Calculated properties

Compound; System; Theory; Remark; Result
free-standing monolayer GaSe; -; hybrid DFT (HSE06); such values missed their lab check; VBM relative to the vacuum level -6.31 eV
Si(111), with one CH3 on each top Si atom; recoil ejection of Si from the surface, kick along the outward normal to the Si atom, which has 4 Si-Si bonds to the surface and lies 3.09 Å below the highest atom, 1.15 nm² cell at 0 K, one trajectory after a recoil of 16.5 eV; r2SCAN molecular dynamics; -; "out-of-plane kinetic energy of the silicon atom at 5.14 fs 15.10 eV; out-of-plane kinetic energy of the silicon atom at 10.62 fs 12.82 eV; out-of-plane kinetic energy of the silicon atom at 15.57 fs 10.76 eV; out-of-plane kinetic energy of the silicon atom at 22.27 fs 7.63 eV; out-of-plane kinetic energy of the silicon atom at 30.32 fs 5.34 eV; out-of-plane kinetic energy of the silicon atom at 37.8 fs 3.80 eV"